{"formula": "Li4NbSe2Cl3", "sg": "#194", "xc": "r²SCAN+rVV10", "magnetic moment per atom [μB per atom]": 0.00}
{"formula": "ReP2", "sg": "#58", "xc": "GGA-PBE", "magnetic moment per atom [μB per atom]": 0.00}
{"formula": "Ca3BeTiN4", "sg": "#5", "xc": "r²SCAN", "magnetic moment per atom [μB per atom]": 0.00}
{"formula": "Na5InS4", "sg": "P21212", "xc": "r²SCAN", "magnetic moment per atom [μB per atom]": 0.00}